First-principles data

According to SevenNet-0 (machine-learned potential), Se4SnY5 (I4/m) has a lowest optical phonon at the zone centre (negative if imaginary) of 15.11 cm⁻¹.